First-principles data

We ran PBEsol on chalcopyrite zinc tin diphosphide (+2.4% biaxial strain in the (100) plane) and found that its electron effective mass m* is 0.06 m_0.

When Na2TaNbO6 (space group P4/m, no. 83) is calculated with PBEsol, the electron effective mass m* is 0.41 m_0.

When Cd3Zn3S5Se (space group P3m1, no. 156) (+3% uniaxial strain along [11-20]) is calculated with PBEsol+D3, the electron effective mass m* is 0.12 m_0.

When lead zirconate titanate 50/50 (space group Amm2, no. 38) is calculated with LDA (remark: doubtful), the electron effective mass m* is 0.45 m_0.

When Bi3AsO7 (space group P-1) (+1% biaxial strain in the (001) plane) is calculated with LDA, the electron effective mass m* is 0.86 m_0.

We ran PBEsol on 1:2 ordered perovskite barium magnesium niobium oxide (at 7.5 GPa) and found that its electron effective mass m* is 0.69 m_0.

When YSc2GaN4 (space group P4/mmm, no. 123) (+1.5% biaxial strain in the (001) plane, other dimensions held) is calculated with PBE, the electron effective mass m* is 0.25 m_0.

When Li6Hf2O7 (space group C2/c) (-1.5% biaxial strain in the (001) plane) is calculated with PBE, the electron effective mass m* is 0.82 m_0.

We ran PBEsol on Ga2AlN3 (space group P3m1) (+1% biaxial strain in the (0001) plane) and found that its electron effective mass m* is 0.20 m_0.

When caustic soda (space group Pbcm, no. 57) is calculated with PBE, the electron effective mass m* is 0.43 m_0.

We ran PBE on GeSi2N4 (space group Pm, no. 6) (+1.5% biaxial strain in the (100) plane, other dimensions held) and found that its electron effective mass m* is 0.38 m_0.

We ran PBE on CdPb4Se5 (space group I-4m2, no. 119) and found that its electron effective mass m* is 0.61 m_0.

When MgZn2O3 (space group Cmc21) (-3% biaxial strain in the (001) plane) is calculated with PBE, the electron effective mass m* is 0.23 m_0.

When Pb2TiSnO6 (space group P4/mmm, no. 123) is calculated with mBJ (remark: doubtful), the electron effective mass m* is 0.96 m_0.

We ran mBJ on Ga2AlP2N (space group P3m1) and found that its electron effective mass m* is 0.22 m_0.

We ran SCAN on Si4N4SO (space group Cm, no. 8) and found that its electron effective mass m* is 0.78 m_0.

We ran PBE on SnGe3O8 (space group Cmmm) (-4.5% uniaxial strain along [001]) and found that its electron effective mass m* is 0.23 m_0.

We ran PBE on BaSnP2O8 (space group C2/m, no. 12) (+1.6% uniaxial strain along [001]) and found that its electron effective mass m* is 0.70 m_0.

When BaCaTi2O6 (space group P4/mmm, no. 123) is calculated with PBEsol, the electron effective mass m* is 0.55 m_0.

When WMo3S4Se4 (space group P3m1, no. 156) (+2% biaxial strain in the (0001) plane) is calculated with PBE+D3(BJ) (remark: doubtful: the gap is so narrow that the bands may be inverted), the electron effective mass m* is 0.58 m_0.

When TlHClF (space group Ima2, no. 46) is calculated with LDA, the electron effective mass m* is 0.38 m_0.

When GeSiN2O (space group Cm, no. 8) (-1.5% biaxial strain in the (100) plane) is calculated with LDA, the electron effective mass m* is 0.42 m_0.

When Mg2TiSnO6 (space group R3, no. 146) (-1.2% biaxial strain in the (10-10) plane) is calculated with LDA+U, the electron effective mass m* is 0.67 m_0.

We ran r2SCAN on cadmium(II) sulfide (space group P3m1, no. 156) (-3% biaxial strain in the (0001) plane) and found that its electron effective mass m* is 0.15 m_0. Experiment gives unstrained CdS (phase not stated) an electron mass of 0.2 m_e (isotropic).

We ran r2SCAN on YAlO3 (space group Imma) and found that its electron effective mass m* is 0.77 m_0.

When HfZrS4 (space group P-3m1, no. 164) (-2.4% uniaxial strain along [1-100]) is calculated with GLLB-SC, the electron effective mass m* is 0.58 m_0.

When Mg2Cd2O3S (space group P4/mmm, no. 123) is calculated with PBE+D3 (remark: doubtful: the gap is so narrow that the bands may be inverted), the electron effective mass m* is 0.17 m_0.

When hafnium titanate (space group P-4m2, no. 115) is calculated with mBJ (remark: doubtful), the electron effective mass m* is 1.71 m_0.

When CsZnCl3 (space group R-3m, no. 166) is calculated with PW91, the electron effective mass m* is 0.47 m_0.

When NaLiNb2O6 (space group Cmmm) is calculated with PBE, the electron effective mass m* is 0.43 m_0.

We ran PBEsol on Li2SbNbO6 (space group R-3, no. 148) and found that its electron effective mass m* is 0.74 m_0.

When GaAlPSb (space group Pmm2, no. 25) is calculated with PBE (remark: doubtful: the gap is so narrow that the bands may be inverted), the electron effective mass m* is 0.15 m_0.